compound; symmetry; system; functional; remark; result
(1 0 0) tetragonal OsCs2Cl5Br surface; I4mm; thickness t = 10.9 Å; r2SCAN; -; largest spin moment on one atom 1.348 μB
trigonal Mo3HfSe2Te6; P3m1; Br at the Te position (site 6 of 6), 1/24 substitution; r2SCAN+rVV10; -; substitution energy -1.48 eV
tetragonal InAgY4; P4/mmm; -; r2SCAN; -; "lattice constant a 3.584 Å; lattice constant c 13.20 Å; density 5.665 g/cm³; mean distance to the nearest neighbour 3.204 Å; shortest distance between two atoms 3.136 Å"
orthorhombic HgCdO2; Pmmn; -; mBEEF; -; "reflectance at 589 nm 26.40 %; refractive index at 589 nm 2.841; extinction coefficient at 589 nm 0.830; refractive index at 193 nm 1.818; extinction coefficient at 193 nm 1.236"
Mg3Y3PdCuAl; P3; neutral O interstitial, 27-atom cell; r2SCAN; -; density of states within about 0.4 eV of the Fermi level 0.627 states/eV per atom
tetragonal Bi4PtNiRu2Ti4; I-4; -; MACE-MPA-0 (machine-learned potential); -; "transverse speed of sound in a polycrystal 1.650 km/s; elastic Debye temperature 203.5 K"
tetragonal SnCd2GeAs4; I-42m; -; GAM; -; density of states within about 0.2 eV of the Fermi level 0.096 states/eV per atom
trigonal VHfS4; P-3m1; Bi at the Hf position, 1/6 substitution; PBEsol+DMFT; -; "largest lasting moment of a d shell in the paramagnet 1.060 μB; largest instantaneous moment of a d shell 1.975 μB"
(1 1 0) monoclinic Al2Au8Mg surface; C2/m; thickness t = 7.7 Å; SCAN+rVV10; doubtful: it includes the strain energy of another functional's geometry; surface energy 1.27 J/m²
orthorhombic Ru2MoZr3Si3; Amm2; -; PBEsol; -; volume 15.8 Å³ per atom
orthorhombic Fe4Sr4O11; Cmmm; S at the O position (site 1 of 3), 1/22 substitution; r2SCAN; not the ground state; "density of states within about 0.4 eV of the Fermi level 0.137 states/eV per atom; spin polarisation near the Fermi level -46.10 %; net spin moment of the cell 33.69 μB; largest spin moment on one atom 3.898 μB"
triclinic AlPS3Se; P1; Hg at the Al position, 1/6 substitution; r2SCAN; -; "lattice constant a 5.646 Å; lattice constant b 5.755 Å; lattice constant c 5.950 Å; mean distance from the doped site to its 4 nearest neighbours 2.563 Å; change in volume per atom 1.181 %"
monoclinic Ge4Bi3InTe10; Pm; neutral Ge vacancy (site 2 of 4), 36-atom host supercell; r2SCAN+rVV10; -; "mean outward shift of the defect site's first shell of neighbours -0.050 Å; largest shift of a host atom 0.231 Å"
hexagonal W3NbS4Se4; P-6m2; -; GFN1-xTB (tight binding); doubtful: it relaxed to a cell whose proportions differ from the given one's by over 8%; density of states within about 0.4 eV of the Fermi level 0.380 states/eV per atom
monoclinic In3AgAu6; P2_1/m; neutral Au-on-In antisite defect (next to 1 Ag and 8 Au), 40-atom cell, chemical potentials of the pure elements; HSE06; doubtful: it includes the strain energy of another functional's geometry; formation energy 0.62 eV
RhCo2NiAl4; R-3m; (10-10) surface, 4.7 Å film; PBEsol; doubtful; work function 4.63 eV
rhombohedral neptunyl fluoride; R-3m; freestanding sheet, 1L nanosheet; rev-vdW-DF2; -; net magnetic moment 0.20 μB per atom
cubic Ru3TaB; Pm-3m; neutral Ru-on-B antisite defect, 40-atom host supercell; PBEsol; -; density of states within about 0.4 eV of the Fermi level 0.497 states/eV per atom
Ni3Cu4; I4/mmm; -; r2SCAN+rVV10; -; "density of states within about 0.4 eV of the Fermi level 0.765 states/eV per atom; spin polarisation near the Fermi level -37.85 %; largest spin moment on one atom 0.676 μB"
rhombohedral Zn3BeSe4; R3m; Sb at the Se position (site 4 of 4), 1/16 substitution; PBEsol; doubtful: the moment doesn't fit the electron count, so bands are partly filled on this k-mesh; "net spin moment of the cell 0.556 μB; largest spin moment on one atom 0.102 μB"
CoPt2Al; P4/mmm; -; r2SCAN; -; "density of states within about 0.4 eV of the Fermi level 0.389 states/eV per atom; spin polarisation near the Fermi level -46.01 %; largest spin moment on one atom 1.941 μB"
trigonal SrBa2S3; P-3m1; La at the Ba position, 1/18 substitution; vdW-DF2; doubtful: it includes the strain energy of another functional's geometry; substitution energy 0.42 eV
chalcopyrite CdGeP2; I-42d; As substituting for P, 1 in 16; r2SCAN; -; substitution energy 0.06 eV
(10-10) trigonal Ni3Sr2 surface; P-3m1; thickness t = 10.5 Å; PBEsol+DMFT; -; calculated band gap 0.00 eV